DFT results

compound; system; method; remark; cell parameter a [Å]; c-axis lattice constant [Å]
Mg-doped wurtzite BeO with Mg on 4.17% of cation sites; relaxed lattice parameters and positions (zero stress), one Be46Mg2O48 SQS, no configurational averaging; r2SCAN+rVV10; not checked against measurements; 2.712; 4.393